First-principles data

DFT-r2SCAN predicts that Ca2MgIn8 in P4/mmm has a quadrupole coupling size (Mg) of 1.02 MHz and a highest NQR line (Mg) of 0.305 MHz. DFT-r2SCAN predicts that Y2Mg3Ag4 in P-3m1, no. 164 has an interband ε2 (0.5 eV) of 89, an interband ε2 (0.75 eV) of 43, an interband ε2 (1 eV) of 33, an interband ε2 (1.25 eV) of 23, an interband ε2 (1.5 eV) of 15 and an interband ε2 (2 eV) of 9.1. DFT-r2SCAN gives Li5Pt2Si in P-4m2, no. 115 a states at the Fermi level of 0.27 per eV per atom. DFT-r2SCAN gives Sc2Mg2Ag3 in R-3m a volume of 20.5 Å³ per atom.